{"formula": "Eu2ZnP2", "sg": "Cmc2_1", "xc": "DFT-r2SCAN", "elastic modulus c44 [GPa]": 25.0, "elastic modulus c55 [GPa]": 45.7, "elastic modulus c66 [GPa]": 46.9}
{"formula": "CaIr2GeSi", "sg": "I4mm", "xc": "DFT-r2SCAN", "elastic modulus c11 [GPa]": 282, "elastic modulus c12 [GPa]": 106, "elastic modulus c13 [GPa]": 74.8, "elastic modulus c33 [GPa]": 210, "elastic modulus c44 [GPa]": 75.9, "elastic modulus c66 [GPa]": 124}